Simulation summary

| Formula | Space group | Case | measured | Functional | Remark | Result |
|---|---|---|---|---|---|---|
| TaNbWMo(110) slab | F$\bar{4}$3m, No. 216 | 6.8-Å-thick slab | - | rMS-RPBEl | - | work function Φ 4.57 eV |
| MgPd2Cu | P4/mmm | neutral Pd-on-Mg antisite, 32-atom cell | - | DFT (PBEsol) | - | electronic density of states near the Fermi level (within about 0.4 eV) 0.322 states/eV per atom |
| NbVS$_5$ | P2$_1$/m, No. 11 | isolated sheet, 2-layer slab | - | rVV10 | - | electronic density of states near the Fermi level (within about 0.2 eV) 0.406 states/eV per atom |
| Ta$_2$WMoC$_4$ | P3m1, No. 156 | Nb-for-Ta substitution (Nb$_{\mathrm{Ta}}$) (site 1 of 2), substituted fraction x = 1/8 | - | DFT (PBEsol) | - | substitutional energy 0.10 eV |
| Al$_2$PAs | R$\bar{3}$m, No. 166 | - | - | GFN1-xTB (tight binding) | - | modulus of rigidity (Hill average) 37.55 GPa; E$_{VRH}$ 98.60 GPa; single-crystal elastic constant C11 134.6 GPa; single-crystal elastic constant C12 59.19 GPa; single-crystal elastic constant C13 70.08 GPa; single-crystal elastic constant C33 122.8 GPa |
| MgZn$_3$S$_3$Te | Pm, No. 6 | - | - | B3PW91 | - | computed max. energy gap near E$_F$ 2.518 eV; computed E$_{LUMO}$ − E$_{HOMO}$ 2.518 eV |
| Cs$_3$AuGe$_4$(100) slab | Pmmn, No. 59 | 17.8-Å-thick slab | - | HISS | - | ionization potential 2.80 eV |
| La$_2$PtPd(11$\bar{2}$0) slab | R$\bar{3}$m, No. 166 | 8.4-Å-thick slab | - | HISS | doubtful: it includes the strain energy of another functional's geometry | specific surface energy 0.97 J/m² |
| Cu3Au-type Pd$_3$Sn | - | Mo-for-Sn substitution (Mo$_{\mathrm{Sn}}$), substituted fraction x = 1/8 | - | optB88-vdW | doubtful: the moment doesn't fit the electron count, so bands are partly filled on this k-mesh | cell spin magnetic moment 1.486 μ_B; largest local spin magnetic moment μ$_{spin}$ 0.850 μ_B |
| W4Mo5 | I4/mmm | (110) surface, 6.7 Å film | - | vdW-DF-C09 | - | electronic density of states near the Fermi level (within about 0.2 eV) 0.899 states/eV per atom |
| LaPdGe$_2$Si(100) slab | I4mm, No. 107 | 8.9-Å-thick slab | - | rev-vdW-DF2 | - | electronic density of states near the Fermi level (within about 0.2 eV) 0.358 states/eV per atom |
| Ga$_4$Al$_2$P$_4$SbAs | Cmmm, No. 65 | - | - | r2SCAN meta-GGA | - | average bond length from Sb to its 6 closest atoms 2.704 Å |
| PtSi | - | (101) film, about 8 Å thick | - | HSE06 hybrid DFT | - | electronic density of states near the Fermi level (within about 0.2 eV) 0.359 states/eV per atom |
| ScRuNiSi$_2$(100) slab | I$\bar{4}$m2, No. 119 | 7.7-Å-thick slab | - | r2SCAN meta-GGA | - | computed band gap 0.00 eV |
| In3Ga2P3Sb2 | Cm | (010) surface, 6.3 Å film | - | r2SCAN meta-GGA | - | conduction band minimum below the vacuum level 4.60 eV |
| K$_2$NiPbN$_6$O$_{12}$ | Fm$\bar{3}$, No. 202 | neutral N vacancy (V$_{\mathrm{N}}$), 44 atoms/cell | - | r2SCAN meta-GGA | - | computed max. energy gap near E$_F$ 1.055 eV; computed E$_{LUMO}$ − E$_{HOMO}$ 1.055 eV |
| Hg$_3$SSe$_2$ | Cc, No. 9 | - | - | SCAN+rVV10 | doubtful: it includes the strain energy of another functional's geometry | formation energy per atom -0.18 eV per atom |
| LiSc$_2$RuO$_6$ | P2$_1$/c, No. 14 | Ti-for-Sc substitution (Ti$_{\mathrm{Sc}}$), substituted fraction x = 1/8 | - | HSEsol | not the ground state; doubtful | computed max. energy gap near E$_F$ 1.101 eV |
| ScHfPd$_4$Pt$_2$ | P$\bar{4}$m2, No. 115 | - | - | r2SCAN meta-GGA | - | cell volume per atom 15.8 Å³ per atom |
| MgZn$_6$O$_7$ | Imm2, No. 44 | neutral O vacancy (V$_{\mathrm{O}}$) (site 2 of 4), 28 atoms/cell | - | r2SCAN meta-GGA | - | average outward breathing displacement of the defect's nearest neighbours -0.140 Å; greatest distance moved by any host atom 0.281 Å |
| SiN$_2$ | Pa$\bar{3}$, No. 205 | B-for-N substitution (B$_{\mathrm{N}}$), substituted fraction x = 1/16 | - | HSE06 hybrid DFT | doubtful: two programs disagree under PBEsol | largest local spin magnetic moment μ$_{spin}$ 0.541 μ_B |
| Sn6SSe5 | C2/m | (010) surface, 6.3 Å film | - | PET-OMat-S (machine-learned potential) | - | specific surface energy 0.45 J/m² |
| Sb$_2$Se$_3$ | P2$_1$/m, No. 11 | As-for-Se substitution (As$_{\mathrm{Se}}$) (site 3 of 3), substituted fraction x = 1/24 | - | rSCAN | doubtful: it includes the strain energy of another functional's geometry | substitutional energy 0.97 eV |
| B1 YN | - | F-for-N substitution (F$_{\mathrm{N}}$), 6.25% F doping | undoped YN (Fm-3m): band gap = 1.5 eV | MN15-L | - | computed max. energy gap near E$_F$ 0.539 eV; computed E$_{LUMO}$ − E$_{HOMO}$ 0.000 eV |
| MgAu$_2$Ga(10$\bar{1}$0) slab | P6$_3$/mmc, No. 194 | 11.4-Å-thick slab | - | HSE06 hybrid DFT | - | electronic density of states near the Fermi level (within about 0.2 eV) 0.303 states/eV per atom |
| Ca4SnP | P4/mmm | (101) surface, 16.4 Å film | - | HISS+SOC | - | electronic density of states near the Fermi level (within about 0.2 eV) 0.314 states/eV per atom |
| Al3PO7 | R3m | - | - | DD-r2SCANH | - | computed max. energy gap near E$_F$ 9.517 eV; computed E$_{LUMO}$ − E$_{HOMO}$ 9.517 eV |
| SrO$_2$(100) slab | Immm, No. 71 | 10.5-Å-thick slab | - | HSE06 hybrid DFT | - | conduction band minimum below the vacuum level 0.82 eV |
| K2AgAuTe2 | P-6m2 | (11-20) surface, 9.4 Å film | - | DFT (PBEsol) | - | ionization potential 4.57 eV |
| Pd$_2$Te$_3$ | R$\bar{3}$m, No. 166 | - | - | r2SCAN meta-GGA | - | lattice parameter a 4.011 Å; unit cell dimension c 25.34 Å |
| InGaZnO4 | Cmcm | Mg substituting for In, 1 in 4 | undoped InGaZnO4 (R-3m): band gap = 3.5 eV (single crystal) | HSE06 hybrid DFT | - | computed max. energy gap near E$_F$ 2.189 eV; computed E$_{LUMO}$ − E$_{HOMO}$ 0.000 eV; largest local spin magnetic moment μ$_{spin}$ 0.289 μ_B |
| Hf$_2$NbWC$_3$ | P$\bar{1}$, No. 2 | - | - | TM | doubtful: it includes the strain energy of another functional's geometry | formation energy per atom -0.76 eV per atom |